Simulation summary

Formula	Symmetry	Case	Theory	Remark	Result
ordered GaP0.2Sb0.8	I-4	point defect Ge_{Ga} (next to 4 Sb), site fraction 1/20	r2SCAN+D3(BJ)	doubtful	substitution energy 1.20 eV
monoclinic ScOF	-	(0 1 0) slab, 7.7 Å slab	PBEsol	-	ionization potential 3.89 eV
TaIr	Pmma	Mo substituting for Ta (site 2 of 2), 1 in 12	HISS	-	density of states within about 0.4 eV of the Fermi level 0.543 states/eV per atom
hafnium vanadium tin oxide (HfVSn2O8)	Immm	-	r2SCAN	-	net magnetic moment 0.08 μB per atom
Sc2HfGa	-	(110) film, about 9 Å thick (on the ordered crystal's own axes)	vdW-DF3-opt2	-	work function 3.94 eV
V6MoAl intermetallic	Pm-3	point defect Vac_{Mo}⁰, calculated in a cell of 32 atoms	r2SCAN	-	density of states within about 0.4 eV of the Fermi level 1.124 states/eV per atom
CoTeI	-	point defect V_{I}⁰ in a sheet, 36-atom supercell, elemental reference states	r2SCAN+rVV10	doubtful: it includes the strain energy of another functional's geometry	formation energy 2.02 eV
ordered Hf0.5Zr0.5TaSe4	Cm	point defect W_{Ta} (site 2 of 2), site fraction 1/4	r2SCAN+rVV10	-	lattice constant a 25.60 Å; lattice constant b 3.602 Å; lattice constant c 6.272 Å; mean distance from the doped site to its 6 nearest neighbours 2.594 Å; change in volume per atom -0.396 %
ordered ScTe0.5Se0.5	P-6m2	point defect Se_{Te}⁰, 48-atom supercell, elemental reference states	LDA	doubtful: it includes the strain energy of another functional's geometry	formation energy -0.60 eV
indium aluminum arsenide (In5Al2As7)	I-4m2	point defect As_{In}⁰ (site 1 of 3), 28-atom supercell, elemental reference states	r2SCAN+D3(BJ)	-	formation energy 2.13 eV
yttrium silver sulfide (YAgS2)	C2	(1 0 0) slab, 13.3 Å slab	HSE06	-	computed smallest direct gap 2.734 eV
MnLi2TeO6	C2	point defect V_{O}⁰ (site 2 of 3), calculated in a cell of 30 atoms	HSE06	doubtful: the cell isn't fully relaxed	computed widest gap near the Fermi level 1.950 eV; computed gap between filled and empty levels 1.950 eV; net spin moment of the cell 9 μB; largest spin moment on one atom 2.726 μB
ordered CdS0.8Se0.2	R-3m	(11-20) slab, 3.8 Å slab	r2SCAN	-	mean distance to the nearest neighbour 2.505 Å; distance between the film's outermost nuclei 2.526 Å; shortest distance between two atoms 2.487 Å
Ta3MnRu2 intermetallic	P4/mmm	(1 1 0) slab, 8.6 Å slab	MACE-MPA-0 (machine-learned potential)	-	surface energy 2.16 J/m²
Ca4AuZn intermetallic	P4/mmm	-	PBEsol	-	bulk modulus 29 GPa
ordered Cd0.6Zn0.4S0.2Se0.8	R3m	(11-20) slab, 6.2 Å slab	r2SCAN	-	surface energy 0.40 J/m²
Al2BP2As	I-4m2	(100) surface, 5.5 Å film	HSE06	doubtful: it includes the strain energy of another functional's geometry	surface energy 0.98 J/m²
Ti2Si	P63/mmc	(10-10) surface, 7.6 Å film	r2SCAN	-	mean distance to the nearest neighbour 2.563 Å; distance between the film's outermost nuclei 6.439 Å; shortest distance between two atoms 2.524 Å
InSe3	P1	-	PET-OMat-S+D3(BJ) (machine-learned potential)	without LO-TO splitting	highest zone-center phonon frequency 236 cm⁻¹
Mg3YSc3 intermetallic	P6_3/m	-	PET-OMAD-S (machine-learned potential)	-	lowest optical phonon at the zone centre (negative if imaginary) 75.10 cm⁻¹
IrAu2Zn5 intermetallic	I4/mmm	(1 0 0) slab, 10.0 Å slab	HSE06	-	computed band gap 0.00 eV
HfSTe	P2/m	2D sheet, 1 monolayer	r2SCAN+D3(BJ)	-	mean distance to the nearest neighbour 2.654 Å; height between the outermost atoms 3.755 Å; lattice constant a 3.776 Å; lattice constant b 6.548 Å
Ti2Ir2CoCuAl2	P-4m2	-	PBEsol+DMFT	-	largest lasting moment of a d shell in the paramagnet 0.766 μB; largest instantaneous moment of a d shell 1.559 μB
Ga4In2P3Sb3	P3m1	point defect Al_{Ga} (next to 3 P and 1 Sb), 25% Al doping	r2SCAN	-	lattice constant a 4.196 Å; lattice constant c 20.72 Å; mean distance from the doped site to its 4 nearest neighbours 2.545 Å; change in volume per atom -0.078 %